First-principles data

Compound	Symmetry	Case	Theory	Remark	Result
zinc-blende Si0.5Ge0.5	-	rhodium-on-silicon substitution (Rh(Si)), ordered alloy, total magnetic moment 1 μB for q = 0 and 0 μB for q = -1	DD-r2SCAN	the same atoms are lower as another defect	offset ΔQ of the potential energy curve minima for charge states 0 and -1 3.12 amu^½ Å; maximum atomic displacement between charge states 0 and -1 0.16 Å
O vacancy in amorphous Al2O3 stack with TaN(001) electrodes and 4.8 extra O per nm²	-	interface #2, 2.0 Å from the electrode's outermost atomic layer, first shell of 1 Al and 1 Ta, 8.0×10¹³/cm²	HSE06	one site in one model; only metastable here; includes a wider rearrangement of the stack; not checked against measurements	formation energy with the electron reservoir at the electrode Fermi level and O2 molecules as the atomic reservoir 5.88 eV; gettering energy of this site's O into interior interstitial sites of the electrode (negative = favorable) 5.40 eV; energy to move O from this site to the nearer interface (negative if favorable) 3.07 eV
aqueous Si–N bond cleavage in Si(NHSiH3)2(OH)-NHSiH3 (Si3N4 cluster model) by H2O with the assistance of H3PO4	-	3 additional explicit water molecules, 1 M etchant, associative mechanism	r2SCAN-D4/SMD//B3LYP-D4	this method missed its lab check; the vibrations don't confirm a saddle	free energy of TS5 (Si-O bond breaking) at 25 °C with respect to the separated reactants 44.7 kJ/mol
an isolated pair of neutral O and Ni atoms	-	lowest electronic state found, positive if the Ni end is positive	scalar-relativistic r2SCAN	-	electric dipole moment μ(r = 0.125 Å) -0.28 D; electric dipole moment μ(r = 0.15 Å) 0.76 D; electric dipole moment μ(r = 0.2 Å) 1.47 D; electric dipole moment μ(r = 0.25 Å) 1.25 D; electric dipole moment μ(r = 0.3 Å) 0.73 D; electric dipole moment μ(r = 0.35 Å) 0.11 D
gaseous ScCl2(NiPr2)	-	-	PBE0-D3(BJ)	-	μ 4.59 D; HOMO level -6.57 eV; calculated E_gap (HOMO-LUMO) 4.94 eV; zero-point correction 514.4 kJ/mol; S⦵(298 K) 507 J/(mol K); calculated harmonic wavenumber of the strongest IR absorption band 451 cm⁻¹
bare W(110) surface	-	reaction Mo(NMe2)4 → C8H23MoN4* + H* (by C-H scission; Mo(NMe2)4 = tetrakis(dimethylamido)molybdenum) at a full inhibitor layer of acetic acid (bound by AcOH → C2H3O2* + ½ H2; 7.4 per nm²), less one molecule per cell,, 1.48 nm² supercell	rev-vdW-DF2//r2SCAN+rVV10	not checked against measurements; a product has no bond to the surface, and might desorb; the inhibitors move aside, over an unknown barrier	reaction energy to the adsorbed products, relative to the separated reactants 0.58 eV
an isolated pair of neutral C and Pt atoms	-	lowest electronic state found	scalar-relativistic r2SCAN	-	energy of the HOMO with the atoms 1.1 Å apart -5.32 eV; energy of the HOMO with the atoms 1.2 Å apart -5.59 eV; energy of the HOMO with the atoms 1.3 Å apart -5.82 eV; energy of the HOMO with the atoms 1.4 Å apart -6.00 eV; energy of the HOMO with the atoms 1.5 Å apart -6.13 eV
near-interfacial V_O in an amorphous HfO2/InGaZn4O7 bilayer, both layers amorphous	-	1.0 Å deep in the a-HfO2 layer measured from interface 1, bonded to 2 Hf and 1 Zn	HSE06	one site in one model; one charge is only metastable; the defect moves or rebonds away from this site; not converged with the cell's size; a charge may be bound only by the small cell; a lower structure may be missing; this method missed its lab check	trap energy ET − EV for the +2/+1 transition, with respect to the a-InGaZn4O7 valence band 5.23 eV; trap depth below the conduction band of amorphous InGaZn4O7, +2/+1 transition -2.75 eV; trap energy ET − EV for the +2/+1 transition, with respect to the a-HfO2 valence band 4.96 eV; trap depth below the conduction band of amorphous HfO2, +2/+1 transition 0.59 eV
substitutional fluorine impurity (F_O) in amorphous In-Ga-Zn-O of composition In:Ga:Zn = 1:3:2	-	O site, defect-free cell: d(O–Ga) = 1.79 Å, d(O–Zn) = 1.94, 2.10 Å, d(O–In) = 2.41 Å	DD-PBE0	a learned potential made the glass; not checked against measurements; one site in one model	ΔE_rxn of O vacancy filling (½F2 reference, charge 0 → +1, EF = EC, negative when favored) -3.04 eV; ΔE_rxn of O vacancy filling (½F2 reference, charge +2 → +1, EF = EC, negative when favored) -5.62 eV
S substituting for Si at the coincidence interface of C54 TiSi2(001) with Ti-terminated TiN(111)	-	substituting on the most compressed Si site, one solute atom per 1.38 nm², matched at 7:19 surface cells, rotated by 4.2°, TiN strained by -3.1% and -3.6%, with a the shortest axis and c the longest	r²SCAN	not checked against measurements; an idealized interface, with no sites tried inside the TiN; may not be fully relaxed; the host has moments that may be an artifact; the interface was relaxed in a higher electronic state	segregation energy relative to a substitutional site in bulk TiSi2 (negative = favorable segregation) -0.19 eV
InGaZnO4 in a low-density amorphous state at 4.75 g/cm³	-	Ga atom (bonded to 5 O; 3.29 Å from the defect) at an O vacancy (charge 0; the missing O was bonded to 2 In and 1 Zn; nearest metals In at 1.8 Å, Zn at 2.2 Å, In at 2.5 Å, Ga at 3.3 Å and In at 3.6 Å)	r²SCAN	not checked against measurements; a learned potential made the glass; includes a lasting rearrangement of the glass; with the core hole its sign may differ	Ga 1s BE shift (initial state only) vs. mean Ga BE of the defect-free film 0.30 eV; Ga 1s binding energy shift in the initial-state approximation, relative to the same atom without the defect 0.16 eV
monoclinic HfO2	P21/c	K on Hf's site, in the growth that favours it most, with chemical potentials relative to the elements of -2.19 eV for K and -9.21 eV for Hf	r2SCAN with HSE06 band edges + a polaron self-interaction correction	not checked against measurements	formation energy E_f of the defect with charge -2 for a Fermi level at the top of the valence band 8.63 eV
Sb_Si substitutional defect at the Σ11 (113) symmetric [1-10]-tilt grain boundary in fluorite CoSi2	-	most stable site, solute coverage of 1 atom per 0.94 nm²	r²SCAN	-	r_min(Sb–Co) measured from the solute 2.47 Å; r_min(Sb–Si) measured from the solute 2.69 Å; Voronoi polyhedral volume of the Sb solute atom 16.9 Å^3
gas-phase reaction ScCp2(hmds) → ScCp2 + hmds	-	hmds: bis(trimethylsilyl)amido	a collision-limit estimate on r2SCAN-D4//PBE0-D3(BJ)	not checked against measurements	log10(k∞,max/s⁻¹) at 200 °C -21.2; log10(k∞,max/s⁻¹) at 300 °C -13.7; log10(k∞,max/s⁻¹) at 400 °C -8.4
reaction Ru(acac)(CO)2* → Ru(acac)(CO)* + CO* on Ru/Si-terminated CsCl-type RuSi(110)	-	acac: acetylacetonate	rev-vdW-DF2	-	Ru-C separation at the saddle point for the dissociating bond 2.72 Å; imaginary frequency of the transition state (magnitude, rigid slab) 61 cm⁻¹; net adsorbate charge at the transition state from Bader analysis -0.72 e; zero-point vibrational energy correction to the forward reaction barrier -0.01 eV
the aqueous cleavage of the Si-H bond of Si(SiH3)3-H (a cluster model of silicon) by HF with HCl	-	3 further explicit waters, etchant at 1 mol/L, its parts already together, direct path with no adduct	DLPNO-CCSD(T)/CBS//B3LYP-D4 plus ωB97M-V/SMD solvation	this method missed its lab check	complexation free energy at 25 °C (reactant complex minus separated reactants) 32.1 kJ/mol; Gibbs energy of the activated complex minus that of the isolated reactants at 25 °C (Si–F formation and Si–H rupture with 2-fold hydrogen transfer) 102.8 kJ/mol; free energy of the product complex with respect to the isolated reactants at 25 °C -37.4 kJ/mol
SiO2 (amorphous, 4.1 surface F per nm²)	-	reaction HfCp(NMe2)3 → Hf(C5H5)(NMe2)2* + NMe2* (opening one of the surface's Si-O bonds; HfCp(NMe2)3 = (cyclopentadienyl)tris(dimethylamido)hafnium), 1.45 nm² supercell	rev-vdW-DF2//r2SCAN+rVV10	r2SCAN+rVV10 missed its lab check on barriers; one patch of a glass that a learned potential made; the slab has a lower form	transition-state energy relative to the adsorbed state -0.01 eV; energy of the transition state with respect to the separated reactants -0.69 eV
Br-covered Au(100) at a coverage of 17.8 Br atoms/nm², starting from the clean surface	-	1.34 nm² surface cell	r2SCAN+rVV10	a rebuilt layer, which a real surface needn't reach	average Bader charge, before surface modification, on surface Au atoms that receive 1 added Br -0.05 e; post-modification mean Bader charge of surface Au bound to 1 added Br 0.11 e; pre-modification average Au–Au back-bond distance (bonds that remain unbroken) at surface Au sites that bind 1 added Br 2.888 Å; mean bond distance from surface Au carrying 1 added Br to its back-bonded Au neighbors, intact bonds, after modification 2.851 Å
iridium monosilicide	Pnma	iridium self-interstitial (Ir(i))	LAK + defect scattering theory	not checked against measurements; the crystal distorts easily, so it may depend on the cell; only the initial slope, as a whole at.% may add far less; may depend on the cell's size; may not be converged with the cell's size	direction-averaged residual resistivity per atomic percent in the dilute limit 215 μΩ cm per at.%
Si(110) surface with all other sites capped by H	-	band of the twist of SiH2 bonded to Cl and Si (one mode per cell) at the reacting site after the step SiH2Cl2(g) → SiH2Cl* + Cl* (at two bonded surface atoms (bare Si and bare Si)), cell area 1.3 nm²	PBEsol	not checked against measurements; the product may have lower forms	infrared band strength per cell for out-of-plane polarisation 1.2 km/mol
CH4 adsorbed on a free monolayer of MoS2	-	coverage 0.72 per nm², intact	r2SCAN+rVV10	-	d_min(C_ads···S_surf), nonbonded 3.78 Å; largest change in d(C–H) from the free to the adsorbed molecule 0.002 Å
bare Cu(111) versus amorphous SiO2 with 4.1 F per nm²	-	initial uptake of (cyclopentadienyl)tris(dimethylamido)hafnium with no inhibitor, precursor supplied at 10 Pa	transition-state theory on optB88-vdW//r2SCAN+rVV10 (no better than guessing on published processes)	r2SCAN+rVV10 missed its lab check on sticking probabilities; first steps on ideal surfaces, not a film's selectivity; one patch of a glass that a learned potential made; the limits are for a further step that takes 1 s or no time; the slab has a lower form; this approach missed its lab check on selectivity; uptake on Cu(111) may be too high	lower limit of log10 of the uptake rate on Cu(111) over that on fluorinated SiO2 (150 °C) -0.1; lower limit of log10 of the uptake rate on Cu(111) over that on fluorinated SiO2 (250 °C) -0.6; lower limit of log10 of the uptake rate on Cu(111) over that on fluorinated SiO2 (350 °C) -0.7; upper limit of log10 of the uptake rate on Cu(111) over that on fluorinated SiO2 (150 °C) 1.7; upper limit of log10 of the uptake rate on Cu(111) over that on fluorinated SiO2 (250 °C) 4.9; upper limit of log10 of the uptake rate on Cu(111) over that on fluorinated SiO2 (350 °C) 6.7
tungsten carbide	P-6m2	freestanding 0.71-nm-thick (0001)-oriented thin film, atomic layers: 5, termination: W on both faces	r²SCAN	-	optimized spacing between layers 1 and 2, counted from the top surface 1.355 Å; optimized spacing between layers 2 and 3, counted from the top surface 1.440 Å; optimized spacing between layers 3 and 4, counted from the top surface 1.440 Å
amorphous indium zinc oxide with an atomic In:Zn ratio of 1:5	-	In atom (neighbours O at 2.08, 2.12, 2.15, 2.17, 2.33 and 2.46 Å; nearest metal Zn at 2.97 Å; 5.21 Å from the defect) at an O vacancy (charge +1; the missing O was bonded to 4 Zn; nearest metals Zn at 1.8 Å, Zn at 1.9 Å, Zn at 2.0 Å, Zn at 2.5 Å and Zn at 3.2 Å)	LAK on r2SCAN geometries	not checked against measurements; a learned potential made the glass; the isotropic part lacks core polarization; this form is never the stable one in HSE06	¹¹⁵In hyperfine tensor average (Axx + Ayy + Azz)/3 14.8 MHz; weakest principal hyperfine coupling to the indium-115 nucleus 12.6 MHz; intermediate-magnitude principal value of the ¹¹⁵In hyperfine tensor 12.8 MHz; ¹¹⁵In hyperfine coupling tensor principal component (largest in magnitude) 19.1 MHz